Simulation summary

DFT (r2SCAN) predicts that monoclinic PdSnSb (palladium tin antimonide) (P21/c, monoclinic) has a density of states at the Fermi level with spin-orbit coupling of 0.19 per eV per atom.

DFT (r2SCAN) predicts that tetragonal intermetallic Ba2Pd4AuIn3 (P-4m2, tetragonal) has a density of states at the Fermi level with spin-orbit coupling of 0.48 per eV per atom.

DFT (r2SCAN) predicts that orthorhombic intermetallic BaAuIn4 (Cmcm, orthorhombic) has a density of states at the Fermi level with spin-orbit coupling of 0.30 per eV per atom.

r²SCAN+rVV10 gives monoclinic Au3Sn2Te2 (gold tin telluride) (C2/m, monoclinic) a density of states at the Fermi level with spin-orbit coupling of 0.35 per eV per atom.

DFT (r2SCAN) gives monoclinic intermetallic CaAgAu (C2/m, monoclinic) a density of states at the Fermi level with spin-orbit coupling of 0.33 per eV per atom.

DFT (r2SCAN) gives half-Heusler ErPtBi a density of states at the Fermi level with spin-orbit coupling of 0.03 per eV per atom.

r²SCAN+rVV10 gives Sn3Sb (Imm2) a density of states at the Fermi level with spin-orbit coupling of 0.42 per eV per atom.

DFT (r2SCAN) gives rhombohedral Mn2PtAuSb2 (manganese platinum gold antimonide) (R3m, rhombohedral) a density of states at the Fermi level with spin-orbit coupling of 0.20 per eV per atom.